DFT results

| Compound | Case | Theory | Remark | Result |
|---|---|---|---|---|
| HCl-mediated Ge–O bond scission in the GeO$_2$ model cluster Ge(OH)F$_2$-OGe(OH)$_3$ in water | 3 more waters included explicitly, 1 mol dm⁻³ etchant with its components already associated, proceeds associatively | PBE0-D3(BJ)/SMD//B3LYP-D4 | this method missed its lab check | Gibbs energy of the third intermediate relative to the separated reactants (adduct, 25 °C) 6.1 kJ/mol; Gibbs energy of the fourth transition state relative to the separated reactants (Ge-O breaks, 25 °C) 13.5 kJ/mol; Gibbs energy of the product complex relative to the separated reactants (25 °C) -2.0 kJ/mol |
| H$_3$PO$_4$-mediated Si–O bond hydrolysis in Si(OH)$_2$F–OSiH$_3$ (SiO$_2$ cluster model) in water | associative pathway, 3 additional explicit waters, etchant concentration 1 mol/L | ωB97M-V/SMD//B3LYP-D4 | this method missed its lab check; a structure keeps a stray imaginary mode | Gibbs energy of the third intermediate relative to the separated reactants (adduct, 25 °C) 46.0 kJ/mol |
| aqueous reaction of water with the SiCN model cluster Si(NH$_2$)$_3$-N(CH$_3$)SiH$_3$ that breaks the Si–N bond | associative route in pure H₂O, 3 explicit waters in addition to the reactants | PBE0-D3(BJ)/SMD//B3LYP-D4 | this method missed its lab check | Gibbs energy of the third intermediate relative to the separated reactants (adduct, 25 °C) 54.3 kJ/mol; Gibbs energy of the fourth transition state relative to the separated reactants (Si-N breaks, 25 °C) 66.3 kJ/mol; Gibbs energy of the product complex relative to the separated reactants (25 °C) -50.4 kJ/mol |
| Si-N hydrolysis reaction, assisted by H$_2$PO$_4$⁻, in aqueous etching of silicon nitride (modeled as a Si(NH$_2$)$_3$-NH$_2$ cluster) | associative pathway, 3 additional explicit waters, etchant concentration 1 mol/L | LC-ωPBE-D3(BJ)/SMD//B3LYP-D4 | this method missed its lab check | Gibbs energy of the third intermediate relative to the separated reactants (adduct, 25 °C) 1.8 kJ/mol; Gibbs energy of the fourth intermediate relative to the separated reactants (adduct, 25 °C) 3.1 kJ/mol; Gibbs energy of the fifth intermediate relative to the separated reactants (adduct, 25 °C) -14.7 kJ/mol; Gibbs energy of the sixth intermediate relative to the separated reactants (adduct, 25 °C) -68.6 kJ/mol; Gibbs energy of the sixth transition state relative to the separated reactants (Si-O breaks and H transfer, 25 °C) -4.4 kJ/mol; Gibbs energy of the seventh intermediate relative to the separated reactants (adduct, 25 °C) -61.9 kJ/mol |
| F⁻-mediated splitting of Ge(SiH$_3$)F$_2$-SiH$_3$ (SiGe model cluster) at its Ge–Si bond under aqueous conditions | associative pathway, 3 additional explicit waters, etchant concentration 1 mol/L | PBE0-D3(BJ)/SMD//B3LYP-D4 | this method missed its lab check | Gibbs energy of the third intermediate relative to the separated reactants (with the bond broken and a new group on the center, 25 °C) 129.5 kJ/mol; Gibbs energy of the product complex relative to the separated reactants (25 °C) -8.6 kJ/mol |
| breaking of the Si-N bond by OH⁻(aq) in SiN_x modeled as the cluster Si(OH)$_3$-NH$_2$ | associative pathway, 3 additional explicit waters, etchant concentration 1 mol/L | PBE0-D3(BJ)/SMD//B3LYP-D4 | this method missed its lab check | Gibbs energy of the third intermediate relative to the separated reactants (adduct, 25 °C) -5.6 kJ/mol; Gibbs energy of the fourth transition state relative to the separated reactants (Si-N breaks, 25 °C) -1.1 kJ/mol; Gibbs energy of the product complex relative to the separated reactants (25 °C) -52.2 kJ/mol |
| Zr–O bond-breaking reaction with two HF in aqueous etching of ZrO$_2$, modeled by the Zr(OH)$_3$-OZr(OH)$_3$ cluster | via initial addition of the incoming ligand to the metal, 1 M etchant as a preformed complex, 3 added explicit waters | r²SCAN-D4/SMD//B3LYP-D4 | this method missed its lab check; includes the metal's uptake of water; the metal may hold too few waters; forms with a further bridge, which can be much lower, were left out | Gibbs energy of the third intermediate relative to the separated reactants (with the bond whole and a new group other than water on the metal, 25 °C) -132.9 kJ/mol; Gibbs energy of the fourth transition state relative to the separated reactants (Zr-O breaks, 25 °C) -126.3 kJ/mol; Gibbs energy of the product complex relative to the separated reactants (25 °C) -131.5 kJ/mol |
| cleavage of the Si–N bond of the silicon nitride cluster model Si(NH$_2$)$_2$F-NHSiH$_3$ by H$_3$PO$_4$ in aqueous solution | associative pathway, 3 additional explicit waters, etchant concentration 1 mol/L | ωB97M-V/SMD//B3LYP-D4 | this method missed its lab check | Gibbs energy of the third intermediate relative to the separated reactants (adduct, 25 °C) -52.1 kJ/mol; Gibbs energy of the fourth transition state relative to the separated reactants (3 H transfers, 25 °C) -45.1 kJ/mol; Gibbs energy of the fourth intermediate relative to the separated reactants (adduct, 25 °C) -92.8 kJ/mol; Gibbs energy of the fifth transition state relative to the separated reactants (Si-N breaks, 25 °C) -66.0 kJ/mol; Gibbs energy of the product complex relative to the separated reactants (25 °C) -88.7 kJ/mol |
| the aqueous cleavage of the Si-O bond of SiF3-OH by OH⁻ | 3 further explicit waters, etchant at 1 mol/L, associative path | DLPNO-CCSD(T)/CBS//B3LYP-D4 plus ωB97M-V/SMD solvation | this method missed its lab check | Gibbs energy of the third intermediate relative to the separated reactants (adduct, 25 °C) -31.4 kJ/mol; Gibbs energy of the fourth transition state relative to the separated reactants (Si-O breaks, 25 °C) -32.7 kJ/mol; Gibbs energy of the product complex relative to the separated reactants (25 °C) -72.4 kJ/mol |
| aqueous cleavage of the Si-N bond of SiF2-NH in the ring SiF2NH(SiH2NH)2 (a cluster model of silicon nitride) by water | associative route in pure H₂O, 3 explicit waters in addition to the reactants | ωB97M-V/SMD//B3LYP-D4 | this method missed its lab check | Gibbs energy of the third intermediate relative to the separated reactants (adduct, 25 °C) 3.8 kJ/mol; Gibbs energy of the fourth transition state relative to the separated reactants (Si-N breaks, 25 °C) 7.7 kJ/mol; Gibbs energy of the product complex relative to the separated reactants (25 °C) -41.7 kJ/mol |
| aqueous Si etch reaction in which water assisted by NH2(CH2)2NH2 splits the Si-Si bond of the model cluster Si(SiH$_3$)(OH)$_2$-SiH$_3$ | associative pathway, 3 additional explicit waters, etchant concentration 1 mol/L | PBE0-D3(BJ)/SMD//B3LYP-D4 | this method missed its lab check | Gibbs energy of the third intermediate relative to the separated reactants (with the bond broken and a new group on the center, 25 °C) -5.4 kJ/mol; Gibbs energy of the fourth transition state relative to the separated reactants (H transfer, 25 °C) 4.0 kJ/mol; Gibbs energy of the product complex relative to the separated reactants (25 °C) -94.9 kJ/mol |